First-principles data

Compound  System  Method  Remark  Lowest segregation energy, referenced to a substitutional site in bulk Ru (negative values favour segregation) [eV]
Cl at the Σ7 (21-30)[0001] symmetric tilt grain boundary in hcp Ru  one solute atom per 0.61 nm²  GGA-PBEsol  the same calculation in r2SCAN missed its lab check  -2.10